[r2SCAN meta-GGA] Ni2AuHg2ZnGa in I4mm: formation energy from the elements = -0.11 eV/atom
[r2SCAN+U] LiSr8Co14RuO32 in Pm, #6: G-modulus = 81 GPa, Young's modulus = 208 GPa
[r2SCAN meta-GGA] Hf2Au4N in P-3m1, #164, no spin: volumetric mass density = 16.08 g/cc, atomization energy per atom = 5.13 eV/atom, density of states at the Fermi level = 0.399 per eV per atom
[r2SCAN meta-GGA] FeV3N4 in P63/mmc: G-modulus = 217 GPa, Young's modulus = 520 GPa
[r2SCAN meta-GGA] W5Ge3(100) surface in I4/mcm, #140: WF = 4.19 eV
[the study of adsorption in HSE06 (starting from r2SCAN's structures)] anatase TiO2 in I41/amd, (101) surface: H2O adsorption energy (HSE06) = -0.66 eV, NH3 adsorption energy (HSE06) = -0.87 eV, HSE06-calculated ΔΔE_ads(H2O − NH3) = 0.21 eV
[r2SCAN meta-GGA] K2Ca9Ni6Ru18P24 in C222, #21 (remark: the magnetic order is undecided): maximum local magnetic moment = 0.44 μB, saturation magnetization = 0.00 T, Fermi-level spin polarization magnitude = 0.00 %, E(lowest non-FM order) − E(FM) = -2 meV per magnetic atom
[r2SCAN+rVV10] ZnIn2SnSb4 in I-42m, (103) surface: surface formation energy = 0.67 J/m²
[r2SCAN meta-GGA] Mg7Si6PoF42 in R-3, #148: volumetric mass density = 3.45 g/cc, formation energy ΔE_cp relative to the most competing phases = 23 meV atom⁻¹, atomization energy per atom = 4.87 eV/atom
[HSE06 hybrid DFT] LiZn2F5 in Cmcm: calculated band gap = 6.59 eV
[HSE06 hybrid DFT] BiVWO7 in P21: calculated minimum vertical gap between the valence and conduction bands = 3.02 eV, calculated fundamental gap including spin–orbit effects = 2.62 eV
[r2SCAN meta-GGA] AcAg35 in P-6m2, #187: formation energy from the elements = 0.02 eV/atom
[r2SCAN+rVV10] Bi16Te23 in C2/m: volumetric mass density = 6.13 g/cc, formation energy ΔE_cp relative to the most competing phases = 73 meV atom⁻¹, atomization energy per atom = 2.71 eV/atom, density of states at the Fermi level = 0.22 per eV per atom
[r2SCAN meta-GGA] IrGe4(11-20) surface in P3_121, #152, slab: large: *OOH adsorption energy ΔE from r2SCAN = 3.09 eV
[r2SCAN meta-GGA] YZr2VO8 in I-42m, #121, face: (0 0 1): E_surf of the energetically most favourable (001) termination = 0.79 J/m²
[r2SCAN meta-GGA] MoRe3Al2 in P4mm, #99: cell volume per atom = 14.5 A^3/atom
[r2SCAN meta-GGA] Ta36TlSi17C18 in P-6m2, (10-11) surface: surface formation energy = 2.27 J/m²
[HSE06+D3] Cs3KW2S8 in C2/c: calculated minimum vertical gap between the valence and conduction bands = 3.07 eV, volumetric mass density = 3.95 g/cc
[r2SCAN+rVV10] CsAgZrTe2S in P2_1/m, #11: formation energy from the elements = -1.17 eV/atom
[HSE06 hybrid DFT] Sr4BiO7 in P2_1, #4: calculated minimum vertical gap between the valence and conduction bands = 2.41 eV
[HSE06 with spin-orbit coupling] Sr4As2O in I4/mmm, #139: calculated band gap = 1.76 eV
[HSE06 hybrid DFT] BeSiP2 in I-42d, #122: calculated band gap = 1.85 eV
[r2SCAN meta-GGA] NaHf2Ta4Bi2 in Amm2: magnetization M = 0.00 μB per atom
[r2SCAN meta-GGA] Nb6O in P-1, (-112) surface: WF = 4.17 eV